First-principles data

- A15 Mo3Pt (No. 223): optB88-vdW density of states within about 0.4 eV of the Fermi level 1.030 states/eV per atom
- sodium platinum telluride Na2PtTe2 (No. 36), (100) surface plane, 7.8 Å film: BEEF-vdW (remark: doubtful: it includes the strain energy of another functional's geometry) surface energy 0.53 J/m²
- intermetallic Ba2SrCa (110) surface (No. 99), 13.5 Å film: WC density of states within about 0.2 eV of the Fermi level 1.002 states/eV per atom
- cesium silver sulfide CsAgS3 (No. 15): PBEsol+D3 hole mass (harmonic mean over directions) 1.651 m_e
- Ba2NiB2O6 (No. 12): r2SCAN meta-GGA shortest distance between two atoms 1.386 Å
- PbSn2S2Se (Cmc21), (001) surface, 8.8 Å film: r2SCAN meta-GGA electron affinity 3.56 eV
- Fe (Fm-3m), (111) surface, 5.9 Å film: PBEsol+DMFT largest lasting moment of a d shell in the paramagnet 0.940 μB, largest instantaneous moment of a d shell 2.084 μB, mass enhancement of the quasiparticles 2.077
- magnesium titanium oxide MgTiO3 (No. 2), (100) surface plane, 10.0 Å film: r2SCAN meta-GGA ionization potential 5.83 eV